Simulation summary

InGaZnO<sub>4</sub> in P2/m, Nb replacing Ga (NbGa), Ga and Zn ordered in rows, charge +2, atom: Zn with 4 O at 1.93 to 2.05 Å, 3.3 Å from the defect by HSE06 ΔSCF on r²SCAN geometries (remark: such values missed their lab check, which had only other elements) => Zn 2p core-level shift relative to the perfect crystal 0.91 eV
SiH<sub>3</sub>OCH(CH<sub>3</sub>)<sub>2</sub> adspecies on the Si termination of C54 TiSi<sub>2</sub>(111) by detailed balance with unit sticking on optB88-vdW//rev-vdW-DF2 (remark: the same calculation in rev-vdW-DF2 missed its lab check on binding energies) => log₁₀ of the desorption rate coefficient in s⁻¹ at 200 °C 10.3, log₁₀ of the desorption rate coefficient in s⁻¹ at 300 °C 11.5, log₁₀ of the desorption rate coefficient in s⁻¹ at 400 °C 12.3
gas-phase reaction e + BiF<sub>3</sub> → BiF<sub>2</sub> + F⁺ + 2e by ωB97M-V//ωB97X-D3(BJ) (remark: not checked against measurements) => 0 K thermochemical threshold energy 21.80 eV
gas-phase dissociative ionization e⁻ + SiMe3(OEt) → SiMe3 + OEt⁺ (rearranged) + 2 e⁻ by r²SCAN-D4//ωB97X-D3(BJ) (remark: not checked against measurements) => 0 K thermochemical threshold energy 11.12 eV
CHCCCH/Ru(10-15) by rev-vdW-DF2 => vibrational zero-point energy change accompanying adsorption 0.02 eV, net QTAIM charge on the adsorbate -0.97 e, change in work function due to adsorption of one adsorbate per 1.35 nm² -0.20 eV, wavenumber of the stiffest harmonic adsorbate mode 2998 1/cm
non-crystalline In–Ga–Zn oxide with [In]:[Ga]:[Zn] = 2:2:1, In atom (bonded to 5 O at 2.08 to 2.58 Å), defect-free, melt-quenched sample 5 by HSE06 on r²SCAN geometries (remark: such values missed their lab check, which had only other elements; a learned potential made the glass) => C_Q(¹¹⁵In) -207 MHz
short-circuited Pt(111)/ZrO<sub>2</sub>(111)/Pt(111) capacitor with the film in the ferroelectric Pca2_1 phase, 6 cation planes thick, fcc Pt strained to fit the film, abrupt single-domain model, polarization counted from cubic fluorite, at the interface that the polarization points away from by r²SCAN+rVV10 (remark: not checked against measurements) => number of contacts per unit area between film O and electrode Pt atoms 6.6 per nm², shortest O(film)–Pt(electrode) distance 2.01 angstrom, average O(film)–Pt(electrode) bond length 2.09 angstrom, number of contacts per unit area between film Zr and electrode Pt atoms 21.9 per nm², shortest Zr(film)–Pt(electrode) distance 3.07 angstrom, average Zr(film)–Pt(electrode) bond length 3.40 angstrom
ZrOs<sub>2</sub> in P6<sub>3</sub>/mmc, crystal structure from r2SCAN by LAK => areal ballistic conductance for transport normal to the (0001) plane 0.583 ×10¹⁵ S/m², areal ballistic conductance for transport normal to the (10-10) plane 0.397 ×10¹⁵ S/m², areal ballistic conductance for transport normal to the (11-20) plane 0.402 ×10¹⁵ S/m², areal ballistic conductance for transport normal to the (10-11) plane 0.458 ×10¹⁵ S/m²
tetragonal P42/nmc Hf<sub>0.5</sub>Zr<sub>0.5</sub>O<sub>2</sub> with Ga and Nb substituting 12.5% and 12.5% of the cations, respectively, relaxed lattice parameters and positions (zero stress), one Hf<sub>12</sub>Zr<sub>12</sub>Ga<sub>4</sub>Nb<sub>4</sub>O<sub>64</sub> SQS, no configurational averaging by r²SCAN+rVV10 (remark: this method missed its lab check; the tetragonal cell is distorted, and is tetragonal only on average) => ε<sub>r</sub>^S (static, mean) 41.3, smallest principal component of the clamped static dielectric tensor 18.6, ε<sub>2</sub>^S (static, ε<sub>1</sub>^S ≤ ε<sub>2</sub>^S ≤ ε<sub>3</sub>^S, principal values) 49.5, largest principal static ε<sub>r</sub> at constant strain 55.8
[ZrF<sub>7</sub>]³⁻(aq), capped octahedral, singlet by ωB97M-V/SMD//B3LYP-D4 with no outer waters => Zr IAO atomic charge 1.86 e, average IAO charge per F ligand -0.70 e
c-BN, C replacing N (CN), charge 0, spin 1/2, about C3v symmetry, nucleus: B with 3 N at 1.53 to 1.54 Å and 1 C at 1.74 Å, 1.74 Å from the atom with the most spin by HSE06 (remark: in a test radical the isotropic part was over 25% off the all-electron value) => smallest-magnitude principal value of the ¹¹B hyperfine tensor 12.5 MHz, intermediate-magnitude principal value of the ¹¹B hyperfine tensor 12.5 MHz, ¹¹B principal hyperfine component A<sub>zz</sub> (largest in magnitude) 65.7 MHz, core polarisation term of the ¹¹B isotropic HFCC -18.5 MHz
gaseous Ir(NO)⁺, cation of: nitrosyliridium by ωB97M-V//ωB97X-D3(BJ) => 2S+1 (ground state) 2